r²SCAN+rVV10 run on Br2KLi (#63) finished: formation energy = -1.85 eV/atom
r2SCAN run on HgYb2 (#62) finished: formation energy = -0.47 eV/atom
HSE06 run on AgHgSe4Ta (#82) finished: formation energy = -0.46 eV/atom
r2SCAN run on IrSbTe (#198) finished: formation energy = -0.48 eV/atom
r2SCAN run on AgBi2 (I4/mcm) finished: formation energy = 0.17 eV/atom
r2SCAN run on BC2Ca3 (#123) finished: formation energy = -0.11 eV/atom
r2SCAN run on InLiZn (#62) finished: formation energy = -0.20 eV/atom
r2SCAN run on epsilon-O5PV (#9) finished: formation energy = -2.43 eV/atom; vs experimental value: O5PV (phase not stated): formation enthalpy -1658.5 kJ/mol, or -2.4556 eV/atom (298 K)